Simulation summary

monoclinic Hf0.5Zr0.5O2, space group P21/c, doped with calcium (9.38% of cation sites) and containing 4.69% compensating oxygen vacancies (fully relaxed Zr15Hf14Ca3O61 supercell, one special quasi-random structure) was studied in r2SCAN, where its mean static relative permittivity at constant strain equals 18.2, its ε_min^S (static, smallest principal value) equals 15.9, its intermediate principal static dielectric constant (strain-clamped) equals 18.7 and its largest principal static relative permittivity ε^S equals 20.0.
Within PBEsol, polar orthorhombic (Pca21) HfO2 with Al on 6.25% of the cation sites and Ta on 6.25% of the cation sites ((001) film at 0% biaxial strain, one quasi-random Hf28Al2Ta2O64 cell) (remark: not checked against measurements) is found to have a mean static relative permittivity at constant strain of 23.0, a static dielectric constant normal to the film at fixed strain of 23.9, a one third of the trace of the optical dielectric tensor of 5.13, a low-frequency dielectric constant along [100], the long axis, at constant strain of 19.8, an ε22^S (static) of 25.4 and an εcc(0) at fixed strain, c being the polar axis of 23.9.
polar Pca2₁ HfO2 containing Al on 6.25% of cation sites together with compensating O-site vacancies on 1.56% of O sites ((111) film, εxx = εyy = -1%, single SQS cell (Hf30Al2O63)) was studied in r2SCAN+rVV10 (remark: not checked against measurements), where its mean static relative permittivity at constant strain equals 23.0, its static dielectric constant normal to the film at fixed strain equals 24.3, its one third of the trace of the optical dielectric tensor equals 4.64, its low-frequency dielectric constant along [100], the long axis, at constant strain equals 18.6, its ε22^S (static) equals 22.7 and its εcc(0) at fixed strain, c being the polar axis equals 27.7.
polar orthorhombic (Pca21) ZrO2 with Ca on 3.12% of the cation sites, compensating vacancies on 1.56% of the O sites and uncompensated vacancies on 3.12% of the O sites (stress-free, one quasi-random Zr31CaO61 cell) was studied in r2SCAN+rVV10 (remark: not checked against measurements), where its mean static relative permittivity at constant strain equals 26.0, its one third of the trace of the optical dielectric tensor equals 5.41, its low-frequency dielectric constant along [100], the long axis, at constant strain equals 21.6, its ε22^S (static) equals 26.4 and its εcc(0) at fixed strain, c being the polar axis equals 30.0.
TiO2 in the rutile structure with Sc on 2 of the Ti sites and 1 O site left vacant in 12 formula units (lowest arrangement found, stress-free, space group Pm, the ideal rutile cell's axes a ≤ b, single domain at 0 K and fixed strain) was studied in PBEsol (remark: the same calculation in r2SCAN+rVV10 missed its lab check; the rutile cell can't hold a distortion that may lower it; the cell is polar, so this may be a frozen ferroelectric's response; undoped rutile TiO2 comes out much too soft), where its average static permittivity ⟨εs⟩ equals 64.4, its static dielectric constant along a equals 58.2, its b-axis static dielectric constant equals 58.2 and its c-axis static dielectric constant equals 76.7.
Within HSE06, polar Pca2₁ ZrO2 containing Bi on 6.25% of cation sites together with compensating O-site vacancies on 1.56% of O sites (fully relaxed Zr30Bi2O63 supercell, one special quasi-random structure) is found to have a mean static relative permittivity at constant strain of 26.0, a low-frequency dielectric constant along [100], the long axis, at constant strain of 22.2, an ε22^S (static) of 27.2 and an εcc(0) at fixed strain, c being the polar axis of 28.5.
Ti-substituted Pca2₁ HfO2, 12.5% of cation sites ((001) film, εxx = εyy = -2%, single SQS cell (Hf28Ti4O64)) was studied in r2SCAN (remark: not checked against measurements), where its mean static relative permittivity at constant strain equals 23.6, its static dielectric constant normal to the film at fixed strain equals 24.8, its one third of the trace of the optical dielectric tensor equals 5.01, its low-frequency dielectric constant along [100], the long axis, at constant strain equals 21.1, its ε22^S (static) equals 24.8 and its εcc(0) at fixed strain, c being the polar axis equals 24.8.
a TiO2/HfO2 superlattice (rutile phase, (001) stacking) (1 and 3 cation planes in turn, stress-free, space group Cmmm, the ideal rutile cell's axes a ≤ b, single domain at 0 K and fixed strain) was studied in r2SCAN+rVV10 with PBEsol's Born charges and ε∞ (remark: this method missed its lab check; undoped rutile TiO2 comes out much too soft), where its average static permittivity ⟨εs⟩ equals 46.0, its out-of-plane static dielectric constant equals 53.4, its static dielectric constant along a equals 42.3, its b-axis static dielectric constant equals 42.3 and its c-axis static dielectric constant equals 53.4.